Simulation summary

compound; symmetry; system; functional; remark; result; experiment
trigonal Ca2MgO3; P-3m1; As-for-O substitution (As_O) (next to 3 Ca and 3 Mg), site fraction 1/12; PBEsol+SOC; -; "total magnetic moment per cell 0.963 μB; maximum spin magnetic moment on a single atom 0.280 μB; largest orbital moment magnitude on any atom 0.025 μB"; -
TaMo2B2; P4/mbm; -; rSCAN; doubtful: it includes the strain energy of another functional's geometry; enthalpy of formation -0.49 eV atom⁻¹; -
rhombohedral Hf7Nb12Mo2W7C21; R3; dopants on mutually distant sites; DFT-HSE06; -; near-Fermi-level density of states (DOS, window half-width ≈ 0.4 eV) 0.209 states/eV per atom; -
tetragonal BeAg2SnTe4; I-42m; Hg-for-Ag substitution (Hg_Ag), site fraction 1/8; DFT (LDA); doubtful: it includes the strain energy of another functional's geometry; ΔE_sub -0.12 eV; -
orthorhombic SrPtZn; Pnma; -; DFT (LDA); -; near-Fermi-level density of states (DOS, window half-width ≈ 0.4 eV) 0.350 states/eV per atom; -
rhombohedral La3Ag2Al7; R-3m; neutral Al vacancy (V_Al) (6-fold site), 48-atom simulation cell, with respect to the elemental phases; DFT-HSE06; doubtful: it includes the strain energy of another functional's geometry; defect formation energy 2.32 eV; -
orthorhombic Ir5RhAl6; Cmmm; (010) slab, 6.3 Å thin film; DFT-HSE06; -; calculated band gap 0.00 eV; -
monoclinic ordered Mg0.375Zn0.625O; Pm; neutral O vacancy (V_O) (site 3 of 8), 32-atom simulation cell; DFT-r2SCAN; -; "average outward displacement of the defect's nearest neighbors -0.067 Å; max. displacement of host atoms 0.296 Å"; -
tetragonal CaLaYAg; P4mm; (110) slab, 10.2 Å thin film; DFT-PBEsol; -; work function Φ 3.00 eV; -
trigonal Ta2Mo2CN; P-3m1; -; DFT-r2SCAN; -; near-Fermi-level density of states (DOS, window half-width ≈ 0.2 eV) 0.525 states/eV per atom; -
rhombohedral ordered Cd0.25Zn0.75S0.5Se0.5; R3m; neutral Se vacancy (V_Se) (next to 1 Cd and 3 Zn), 32-atom simulation cell, with respect to the elemental phases; vdW-DF3-opt1; doubtful: it includes the strain energy of another functional's geometry; defect formation energy 3.27 eV; -
TiTa6Nb2; P-3m1; -; rev-vdW-DF2; -; near-Fermi-level density of states (DOS, window half-width ≈ 0.2 eV) 1.395 states/eV per atom; -
m-HfO2; -; Cd-for-Hf substitution (Cd_Hf), dopant: Cd, 12.5%; DFT-PBEsol; -; "total magnetic moment per cell 2 μB; maximum spin magnetic moment on a single atom 0.358 μB"; -
orthorhombic FeCoNi; Pnma; (001) slab, 11.2 Å thin film; DFT-HSE06; doubtful: it includes the strain energy of another functional's geometry; specific surface energy 1.49 J m-2; -
monoclinic Sc2CuGe2; C2/m; W-for-Sc substitution (W_Sc) (15-fold site), site fraction 1/12; HISS; -; near-Fermi-level density of states (DOS, window half-width ≈ 0.4 eV) 0.323 states/eV per atom; -
bridgmanite (MgSiO3); -; -; DD-r2SCANH; -; "calculated largest gap near E_F 10.07 eV; calculated HOMO-LUMO energy gap ΔE_HL 10.07 eV"; MgSiO3 (enstatite, Pbca): band gap = 8.8 eV (300 K, normal-incidence specular reflectance)